Calculations on a 2D sheet of ordered W0.5Mo0.5S2 (+2% in-plane uniaxial strain perpendicular to the shortest lattice vector) with GFN1-xTB (tight binding) yield a harmonic average of the effective mass of holes over crystal directions of 1.085 m₀, a strain energy of 3.397 meV per atom and a 2D uniaxial stress σ (positive in tension) of 1.759 N/m.
Calculations on rhombohedral Bi1 O14 Pb4 Sb3 (R-3m) with PW91 yield a harmonic average of the effective mass of holes over crystal directions of 4.000 m₀.